Task: estimate the HISS result for an O vacancy with 2 N in place of 2 O beside it near the interface of Al2O3 on Si(001) (0.2 Å into the amorphous Al2O3 from interface 1, the upper (001) face of Si against Al2O3) (remark: one site in one model; includes a wider rearrangement of the stack; its rebonding leaves an atom further out short of a bond; the same calculation in HSE06 missed its lab check).
Answer: Et − Ev (+1/-2), Si 0.52 eV

Q: What does DD-r²SCAN give for an As–C defect pair (As_Si–C_i) in 4H-carborundum (P63mc, no. 186) (energetically preferred configuration in each charge state) (remark: not checked against measurements)?
A: The acceptor ionization energy (-/0) is 2.32 eV, the dε(0/-1)/dP, referenced to the VBM is 4 meV/GPa and the pressure dependence of the (0/-1) level depth below EC, d(EC − ET)/dP is -1 meV/GPa.

Q: What does r2SCAN give for an O atom (bonded to 2 Ga and 1 Zn; 2.92 Å from the defect) at an O vacancy (charge +2; the missing O was bonded to 2 Ga and 1 Zn; nearest metals Ga at 2.0 Å, Ga at 2.4 Å, Zn at 2.7 Å, Ga at 3.5 Å and Ga at 3.7 Å) in amorphous Ga-Zn-O with Ga:Zn = 1:1 (remark: such values missed their lab check; a learned potential made the glass)?
A: The ¹⁷O quadrupole coupling C_Q (eQV_zz/h) is 4.81 MHz and the quadrupolar asymmetry is 0.11.

Q: What does r²SCAN+rVV10 on r²SCAN geometries give for one impact of a neutral 50 eV Ar atom on Cl-terminated Si(111) (one Cl per surface Si atom) (impinging along the normal, aimed 0.1 Å from the highest Si, with the line 0.10 Å from an Cl atom 2.1 Å over the top and 0.10 Å from an Si atom in the top level, surface at 0 K) (remark: not checked against measurements; the slab is thin for this impact; one trajectory, not a mean)?
A: The residual energy change ΔE (relaxed slab and departed species at rest minus unperturbed slab and free projectile) is 7.19 eV.

Task: estimate the r²SCAN+rVV10 on rev-vdW-DF2 geometries result for an ordered monolayer of the silanetriol C4H12O3Si (O-H* + R-Si(OH)3 → O-Si(OH)2R* + H2O, R = butyl) on α-quartz SiO2(10-10) with 7.6 vicinal silanols per nm² (3.82 molecules per square nanometre, with 1 in the computational cell) (remark: not checked against measurements; the silanes aren't cross-linked).
Answer: monolayer formation energy per molecule from the uncoated substrate and the vapor (negative values favorable) -0.90 eV

Task: estimate the optB88-vdW//rev-vdW-DF2 result for HCO adsorbed on Mo(321) precovered with 10.8 F per nm² (1.11 nm² cell) (remark: the same calculation in rev-vdW-DF2 missed its lab check on clean surfaces; the layer rearranges into a higher form than its reference, and a lower one may exist).
Answer: ΔE_form with CH4, H2O and H2 gases as the energy reference 1.35 eV and adsorption energy penalty vs. the clean surface (positive = weaker binding) 1.19 eV

Q: What does r2SCAN give for a Ga atom (bonded to 4 O; 2.57 Å from the defect) at an O vacancy holding two H (charge +2; as one H on metal and a hydroxyl; the missing O was bonded to 2 In and 1 Ga; nearest metals Ga at 1.8 Å, In at 2.1 Å, In at 2.5 Å, Ga at 2.9 Å and Zn at 3.1 Å) in non-crystalline In–Ga–Zn oxide with [In]:[Ga]:[Zn] = 2:3:1 (remark: such values missed their lab check; a learned potential made the glass)?
A: The quadrupole interaction constant C_Q of the ⁷¹Ga nucleus is -10.6 MHz and the quadrupolar asymmetry is 0.86.

Q: What does r²SCAN+rVV10 give for the reaction Ga(CH3)3(g) + H* → Ga(CH3)2* + CH4(g) (exchange with a surface group; the two bonds swap partners) at a surface Ge atom next to Ge on 2×1-reconstructed silicon (001) surface passivated with hydrogen (simulation box cross-sectional area: 2.36 nm2)?
A: The saddle-point distance R(Ga···Ge) of the bond formed in the reaction is 2.77 Å, the saddle-point distance R(C···H) of the bond formed in the reaction is 1.58 Å, the saddle-point distance R(Ga···C) of the bond broken in the reaction is 2.16 Å, the saddle-point distance R(Ge···H) of the bond broken in the reaction is 1.87 Å and the TS imaginary frequency (lower bound) is 1055 cm^-1.

Q: What does harmonic transition-state theory on optB88-vdW//rev-vdW-DF2 give for the reaction CoCl2* + Si* → CoCl* + SiCl* on Co/Si-terminated CoSi2(110) (remark: the same calculation in rev-vdW-DF2 missed its lab check on barriers; the saddle is only one stage's, and another may be higher; DFT didn't follow the whole path)?
A: The base-10 logarithm of the per-site forward rate constant in s⁻¹ at 200 °C and unit coverages is 8.5, the base-10 logarithm of the per-site forward rate constant in s⁻¹ at 300 °C and unit coverages is 9.2, the base-10 logarithm of the per-site forward rate constant in s⁻¹ at 400 °C and unit coverages is 9.8 and the log10(k_rev/s⁻¹) at 300 °C, per site at unit coverages is -0.4.

Q: What does PBE0-D3(BJ)/SMD//B3LYP-D4 give for Ge–Si bond oxidation by aqueous H2O2/NH3 in the GeH(OH)2-SiH3 cluster model of SiGe (3 additional explicit water molecules, 1 M preassociated etchant, stepwise oxidation) (remark: this method missed its lab check)?
A: The Gibbs free energy of the reactant complex relative to the separated reactants at 25 °C is 15.0 kJ mol⁻¹, the ΔG‡(TS1) vs. separated reactants (Si–O formation + H transfer, 25 °C) is 44.8 kJ mol⁻¹, the intermediate Gibbs free energy w.r.t. reactants at infinite separation (unbroken bond, 25 °C) is 38.0 kJ mol⁻¹, the Gibbs energy of the second transition state relative to the separated reactants (Ge-O forms, Ge-Si breaks, O-O breaks and 2 H transfers, 25 °C) is 49.1 kJ/mol and the relative free energy of the product complex (PC) at 25 °C, with the sum of the isolated reactants set to zero is -421.9 kJ mol⁻¹.

Task: estimate the LC-ωPBE-D3(BJ)/SMD//B3LYP-D4 result for the oxidation of the In–P bond in the InP cluster model In(OH)2(H2O)-PH2 by Br2 in aqueous solution (stepwise oxidation mechanism, 3 additional explicit waters, etchant concentration 1 mol/L) (remark: this method missed its lab check; the change with temperature is unreliable; rough, as its top isn't a saddle; the metal has fewer neighbors than in many solids, so may react far more easily than its film; the metal may hold too few waters; ωB97M-V's barriers on metals are below measured ones).
Answer: log10 of the Eyring rate constant per bond (s⁻¹) at 80 °C and 1 M etchant 9.9

Q: What does PBEsol ΔSCF on r²SCAN+rVV10 geometries give for a C atom (bonded to 3 H and C; one of 2 alike) of intact adsorbed iPrOH on hydroxylated monoclinic ZrO2(-111) surface (4.5 bridging OH/nm²) (adsorbed at an areal density of 0.75/nm²) (remark: not checked against measurements; a bond of the surface opens)?
A: The carbon 1s binding-energy shift relative to gas-phase (CH3)2CHOH C bonded to 3 H and C, averaged over 2 such atoms is -0.86 eV.

Q: What does PBEsol on HSE06 geometries give for a Hf–vacancy defect pair (HfLa–VLa) in A-type lanthanum sesquioxide (charge -3, spin 1/2, about C1 symmetry, nucleus: La with 7 O at 2.38 to 2.82 Å, with the most spin) (remark: not fully relaxed; probably depends on the cell's size)?
A: The Voronoi spin population of the atom is 0.099 electrons.

Q: What does LAK on r²SCAN geometries give for an O atom (bonded to 3 In and 1 Zn at 1.96 to 2.37 Å) in amorphous In-Zn-O with In:Zn = 1:3 (undefected host, quenched structure no. 6) (remark: such values missed their lab check; a learned potential made the glass)?
A: The ¹⁷O quadrupole coupling C_Q (eQV_zz/h) is 2.70 MHz.

Q: What does LAK on r²SCAN geometries give for a Zn atom (bonded to 4 O at 1.89 to 2.09 Å) in non-crystalline In–Ga–Zn oxide with [In]:[Ga]:[Zn] = 2:1:3 (undefected host, quenched structure no. 7) (remark: such values missed their lab check; a learned potential made the glass; the sign means little, as η is near 1)?
A: The ⁶⁷Zn quadrupole coupling C_Q (eQV_zz/h) is 22.1 MHz.

Q: What does HSE06 ΔSCF on r²SCAN geometries give for an In atom (neighbours O at 2.07, 2.08, 2.13, 2.14 and 2.25 Å; nearest metal Ga at 3.16 Å) in amorphous In-Ga-Zn oxide (In:Ga:Zn = 4:1:1) (defect-free, quenched sample 6) (remark: not checked against measurements; a learned potential made the glass)?
A: The In 3d core-level shift (CLS) from the mean In binding energy in the pristine film is 0.07 eV.